Computed values

| compound | space group | case | functional | remark | result |
|---|---|---|---|---|---|
| SnBi₂P₂I₂ | R3m | at p = 6 GPa | PBE+D3(BJ) | - | density of states within about 0.2 eV of the Fermi level 0.470 states/eV per atom |
| SrTiNi₂P₂ | R3m | - | PBEsol | - | density of states within about 0.2 eV of the Fermi level 0.388 states/eV per atom |
| titanium(IV) selenide | - | sheet | LDA+SOC | - | density of states within about 0.2 eV of the Fermi level 0.295 states/eV per atom |
| Ga₃N₂Sb | P3m1 | +0.75% (0001) biaxial strain | MS2 | doubtful: the k-mesh, or the interpolation on it, may be too coarse | density of states within about 0.2 eV of the Fermi level 0.183 states/eV per atom |
| Ag | C2/m | - | rVV10 | - | density of states within about 0.2 eV of the Fermi level 0.277 states/eV per atom; mean Fermi velocity 13.86 10⁵ m/s |
| PbHgTe₂ | R3̄m | - | PBE | - | density of states within about 0.2 eV of the Fermi level 0.356 states/eV per atom; mean Fermi velocity 6.146 10⁵ m/s |
| Hg₃Sb₂ | Pn3̄m | - | PBEsol | doubtful | density of states within about 0.2 eV of the Fermi level 0.448 states/eV per atom |
| ordered Ta₀.₅Nb₀.₅As₀.₂₅P₀.₇₅ | Cm | - | r2SCAN | doubtful | density of states within about 0.2 eV of the Fermi level 0.118 states/eV per atom |
| Au₄InSn | C2 | under biaxial strain of +1.6% in the (001) plane, other dimensions fixed | PBEsol | - | density of states within about 0.2 eV of the Fermi level 0.326 states/eV per atom; energy relative to the unstrained cell 7.991 meV/atom; mean in-plane stress, positive in tension 4.111 GPa |
| Ag₃In₃N₂Bi₂ | P4mm | - | r2SCAN | - | density of states within about 0.2 eV of the Fermi level 0.362 states/eV per atom |
| GdV₂Ge₂ | I4/mmm | constrained to the GdMn₂Ge₂ lattice | PBE | - | density of states within about 0.2 eV of the Fermi level 0.582 states/eV per atom; spin polarisation near the Fermi level 6.96 %; largest spin moment on one atom 6.815 μB |
| SbNbCl₈ | C2/m | at p = 2 GPa | vdW-DF-cx | - | density of states within about 0.2 eV of the Fermi level 0.227 states/eV per atom |
| α-titanium | - | - | PBE | - | density of states within about 0.2 eV of the Fermi level 1.044 states/eV per atom; mean Fermi velocity 2.790 10⁵ m/s |
| Ti₅Nb | Pmm2 | -1% (001) biaxial strain | PBE | - | density of states within about 0.2 eV of the Fermi level 1.203 states/eV per atom; energy relative to the unstrained cell 2.302 meV/atom; mean in-plane stress, positive in tension -2.252 GPa |
| Pt₃PdGe₂Si₂ | Pm | uniaxial strain ε = +1.6% along [001] | r2SCAN | - | density of states within about 0.2 eV of the Fermi level 0.245 states/eV per atom; energy relative to the unstrained cell 1.937 meV/atom; uniaxial stress, positive in tension 2.576 GPa |
| HfTi2N3 | I4/mmm | - | TPSS | - | density of states within about 0.2 eV of the Fermi level 0.359 states/eV per atom |